First-principles data

* α-cristobalite SiO₂(101) at a coverage of 4.9 NH₂ nm⁻², band of the rock of CH3 bonded to N (mixed with the rock of CH3 bonded to C; the lower in wavenumber of 2 such; 5 modes per cell) at the reacting site after the step N-H* + Hf(NEtMe)4 → N-Hf(NEtMe)3* + HNEtMe, supercell cross-section 1.6 nm²: DFT-PBEsol (remark: not checked against measurements; one of several forms of this termination; the product may have lower forms; rough, from few k-points) I_IR per cell (in-plane, x + y) 5.6 km/mol